Calculated properties

Task: estimate the r2SCAN+rVV10 result for tetragonal BeGeN2 in P4_12_12, tetragonal.
Answer: work of adhesion to Ag(111) (r2SCAN+rVV10) 1.54 J m-2, excess energy per unit area of the interface with silver (111) at the r²SCAN+rVV10 level 1.34 J m-2 and r2SCAN+rVV10 wetting ratio with Ag(111) 0.66